First-principles data

r²SCAN predicts that InTc3O12 [R3c, #161] has a number of electrons in occupied 2p states per O atom of 4.6 and an occupied O 2p band center relative to the valence band maximum of -1.59 eV. r²SCAN gives Na10CaSn12 [I-43m, #217] a stiffness matrix element C11 of 34.3 GPa, a stiffness matrix element C12 of 18.2 GPa and a stiffness matrix element C44 of 16.5 GPa. r²SCAN gives TaCrGa [Imma] a maximum spin moment within an atomic sphere of 2.24 μB and an energy difference E_non-AM − EAM between the most stable non-altermagnetic and altermagnetic orders of -115 meV per magnetic atom. r²SCAN+rVV10 gives C16H14O2 [P2_1, #4] a hydrostatic pressure coefficient of the energy gap of -136 meV/GPa, a theoretical dE_g/d ln V of 1.55 eV, a theoretical volume deformation potential of the minimum direct band gap of 1.56 eV and a bulk modulus −V(∂P/∂V) of 11.4 GPa. r²SCAN predicts that Mg3P2 [Ia-3] has a number of electrons in occupied 3p states per P atom of 5.1 and an occupied P 3p band center relative to the valence band maximum of -1.65 eV. r²SCAN+rVV10 predicts that Ge3Te4 [C2/m, #12] has a plasma energy ħω_p of 3.41 eV, a root mean square (RMS) electron velocity on the Fermi surface of 6.00 ×10⁵ m/s, a ρ0λ product of 26.4 ×10⁻¹⁶ Ω m², a minimum plasma frequency of 3.26 eV, an ωp,max of 3.61 eV and a ρλ along the most favorable axis of 23.7 ×10⁻¹⁶ Ω m². r²SCAN predicts that CuAlTeSe [Cc, #9] has a shear modulus of 29.3 GPa, an elastic modulus of 76.1 GPa, a Poisson's ratio ν of 0.30, a mass density of 5.06 g/cc, a bulk modulus −V(∂P/∂V) of 62.9 GPa and a universal elastic anisotropy (AU) of 0.73. r²SCAN gives La4Ni3Pd [Pmm2, #25] a plasma energy ħω_p of 4.12 eV, a root mean square (RMS) electron velocity on the Fermi surface of 4.55 ×10⁵ m/s, a ρ0λ product of 13.9 ×10⁻¹⁶ Ω m², a minimum plasma frequency of 3.23 eV, an ωp,max of 4.70 eV and a ρλ along the most favorable axis of 10.7 ×10⁻¹⁶ Ω m².